Calculated properties

CaSi (space group Cmcm, no. 63), 0.2 at.% excess Si by RPBE + dilute-defect thermodynamics (remark: the same calculation in r2SCAN missed its lab check on diffusion in compounds) -> sum of effective vacancy formation and migration energies for Ca vacancy diffusion along b at 300 °C 1.40 eV